Computed values

monoclinic SiH$_3$F$_3$·H$_2$O [No. 4]
functional: r2SCAN+D4
D$_{calc}$: 1.70 g/cc

rhombohedral In1 Mn2 O6 Sb1 [No. 146]
functional: r2SCAN+U
D$_{calc}$: 6.16 g/cc

orthorhombic Nb1 Rh1 Si1 [No. 62]
functional: DFT-r2SCAN
D$_{calc}$: 8.47 g/cc
formation energy with respect to competing phases: -150 meV/atom
cohesive energy of the solid: 6.45 eV per atom
total DOS at the Fermi energy: 0.19 per eV per atom

hexagonal Bi1 Ca1 Li1 [No. 189]
functional: DFT-HSE06
magnetic moment per atom: 0.0 μB per atom